- Sr2Cu2In2Se3S3 (space group Cm): PET-OMat-S (machine-learned potential) polycrystalline transverse sound velocity 1.867 km s⁻¹, Debye temperature from elastic constants 219.6 K
- As1 Hf1 Ni4 P3 Ti1 Zr1 (space group #6): SevenNet-0 (machine-learned potential) polycrystalline transverse sound velocity 2.778 km s⁻¹, Debye temperature from elastic constants 379.3 K